Simulation summary

rhombohedral GaRuF6 (space group R-3); DFT-r2SCAN; specific isochoric heat capacity c_v at T = 298 K 0.571 J g⁻¹ K⁻¹
rhombohedral TlHoS2 (space group R-3m); r²SCAN+rVV10; specific isochoric heat capacity c_v at T = 298 K 0.218 J g⁻¹ K⁻¹
Nd4MnOSe6 (space group P63mc); DFT-r2SCAN; specific isochoric heat capacity c_v at T = 298 K 0.254 J g⁻¹ K⁻¹
monoclinic Rb2(H3PO4)(SeO4) (space group Pc); DFT-r2SCAN; specific isochoric heat capacity c_v at T = 298 K 0.554 J g⁻¹ K⁻¹
Cs3GeF7 (space group P4/mbm); DFT-r2SCAN; specific isochoric heat capacity c_v at T = 298 K 0.396 J g⁻¹ K⁻¹
orthorhombic Sr2Sb2O5 (space group Pnma); DFT-r2SCAN; specific isochoric heat capacity c_v at T = 298 K 0.375 J g⁻¹ K⁻¹
Ga(SO4)F (space group C2/c); DFT-r2SCAN; specific isochoric heat capacity c_v at T = 298 K 0.624 J g⁻¹ K⁻¹
orthorhombic K2AgCaBr5 (space group Cmc21); r²SCAN+rVV10; specific isochoric heat capacity c_v at T = 298 K 0.350 J g⁻¹ K⁻¹